Formula	Symmetry	System	Method	Remark	E_site (hexagonal stacking, 0.9 Å from the fault midplane toward the anion face) [eV]	Site energy at 1.6 Å from the fault center toward the cation face (cubic stacking) [eV]	E_site (cubic stacking, 3.5 Å from the fault midplane toward the anion face) [eV]	Site energy at 4.1 Å from the fault center toward the cation face (cubic stacking) [eV]	E_site (cubic stacking, 13.5 Å from the fault midplane toward the anion face) [eV]
SiC	P63mc	Ga on Si's site at the quadruple Shockley stacking fault (4,4) on (0001), 4H polytype, Zhdanov numbers counted towards the Si face, charge -1, relative to its hexagonal site in the bulk on the polar fault's lower-energy side	r2SCAN (VASP)	not checked against measurements; uncertain by about 0.01 eV from the potential step across the fault	0.129	0.187	0.203	0.142	0.307